Simulation summary

## YCu2ScO2Se2 (space group P4mm)
r2SCAN meta-GGA results
Raman shift of the strongest line: 85 cm⁻¹
area % of the strongest Raman peak: 35
scattering efficiency of the most intense Raman band: 910 ×10⁻⁹ per cm per sr
Raman efficiency summed over all modes: 2600 ×10⁻⁹ per cm per sr
average electronic dielectric constant: 7.84